First-principles data

amorphous indium-gallium oxide (1:1 In:Ga), O atom (neighbours Ga at 1.86 Å (which has 5 O), In at 2.07 Å (4 O), In at 2.16 Å (5 O); 2.78 Å from the defect) at an O vacancy (charge 0; the missing O was bonded to 3 In and 1 Ga; nearest metals Ga at 1.6 Å, In at 2.1 Å, In at 2.3 Å, In at 2.6 Å and In at 3.2 Å), 1 eV broadening applied, energy calibrant: measured ZnO peak by r2SCAN with half a core hole (remark: such values missed their lab check; a learned potential made the glass) -> O K-edge onset energy (σ = 0.25 Mb) 531.30 eV, centre of gravity of the oxygen K-edge X-ray absorption spectrum over 528–548 eV 538.65 eV, energy of the 1st of 2 peaks in the oxygen K-edge X-ray absorption spectrum 533.9 eV, O K-edge NEXAFS peak energy (2nd peak out of 2) 538.7 eV
amorphous InGaZnO₄ generated with a cooling rate of 270 K/ps, O atom (neighbours Ga at 1.82 Å (which has 5 O), Ga at 1.94 Å (5 O), In at 2.18 Å (6 O)), lower-energy rearrangement of defect-free quenched sample 5, with a broadening of 1 eV, photon energies calibrated to the peak measured for ZnO by r2SCAN with half a core hole (remark: such values missed their lab check; a learned potential made the glass) -> O K-edge onset energy (σ = 0.25 Mb) 532.32 eV, centre of gravity of the oxygen K-edge X-ray absorption spectrum over 528–548 eV 539.10 eV, energy of the 1st of 2 peaks in the oxygen K-edge X-ray absorption spectrum 535.8 eV, O K-edge NEXAFS peak energy (2nd peak out of 2) 540.8 eV